Computed values

[B3PW91] scheelite-type BaMoO4 (I41/a), +3% biaxial strain in the (001) plane: calculated Eg = 5.96 eV; vs measured: unstrained BaMoO4 (scheelite, I41/a): optical gap = 4.47 eV (powder, ball-milled 30 min at 850 rpm, crystallite size 27 nm, UV-Vis absorption)